Simulation summary

Calculations on antiperovskite La3InN with PBEsol yield a computed band gap of 0.00 eV. With PBEsol, we obtain for Zn5S3SeTe in Imm2 a lattice parameter a of 3.943 angstrom, a unit-cell parameter b of 3.943 angstrom, a unit cell dimension c of 27.60 angstrom, a D_calc of 4.873 g cm⁻³, a mean nearest-neighbour (NN) spacing of 2.386 angstrom and a separation of the closest pair of atoms of 2.346 angstrom. Calculations on CuSnO2 in P4mm with rev-vdW-DF2 (remark: doubtful) yield a DOS near EF (about ±0.2 eV) of 0.362 states/eV per atom. With r2SCAN+D3(BJ), we obtain for a free-standing 2D crystal of 2H-WSSe in P6_3mc (3-layer slab) (remark: doubtful) an electron affinity of 5.39 eV. Calculations on neutral germanium on the silicon site (site 3 of 3) in GeSi3C3Sn in P3m1 (supercell of 32 atoms) with r²SCAN yield a DOS near EF (about ±0.4 eV) of 0.089 states/eV per atom. Calculations on substitutional copper on the hafnium site (site 1 of 2) in Hf3ZrO8 in I-42m (site fraction 1/6) with r²SCAN yield a total spin magnetic moment of the cell of 1 μB and a largest single-site spin moment (m_max) of 0.379 μB. Calculations on the (010) surface of GeSiO4 in P2_1/c (8.6 Å thin film) with PBE (remark: doubtful: it includes the strain energy of another functional's geometry) yield a surface energy σ of 0.85 J/m². Calculations on CaBi2 in Cmcm with LDA (remark: doubtful: it includes the strain energy of another functional's geometry) yield a formation enthalpy of -0.62 eV atom⁻¹. Calculations on a neutral Zr vacancy in Hf2ZrSe3Te3 in P3m1 (36-atom cell, from the pure elements) with PBE+D3(BJ) yield a formation energy E_f of 4.94 eV. With PBEsol, we obtain for Al substituting for Ge in WGeSi in I4mm (20% Al) a lattice parameter a of 3.246 angstrom, a unit cell dimension c of 8.044 angstrom, a mean distance between the dopant and its 10 nearest neighbours of 2.663 angstrom and a change in cell volume per atom of -0.002 %. With r²SCAN, we obtain for a neutral vacancy on the oxygen sublattice (site 2 of 5) in In2GeSiO7 in Cm (33-atom host supercell, chemical potentials taken from the elemental phases) a formation energy E_f of 3.65 eV. Calculations on Ge substituting for B (next to 4 N) in B4N3As in Pmm2 (6.25% Ge) with r²SCAN yield a lattice parameter a of 2.822 angstrom, a unit-cell parameter b of 5.734 angstrom, a unit cell dimension c of 3.942 angstrom, a mean distance between the dopant and its 4 nearest neighbours of 1.876 angstrom and a change in cell volume per atom of 4.422 %.